Simulation summary

Crystal & Case & Functional & Remark & Shortest bond from adsorbate N to surface Co [Å] & Shortest bond from adsorbate O to surface Co [Å] & Largest N-O bond length change, adsorbed minus free molecule [Å] & Largest Δd(N-N) on adsorption [Å] \\
\hline
N2O adsorbed on the clean Co(0001) surface & coverage 1.19 per nm², intact & r²SCAN+rVV10 & at best metastable, as a reacted form is lower in r2SCAN+rVV10 & 1.87 & 1.86 & 0.190 & 0.172 \\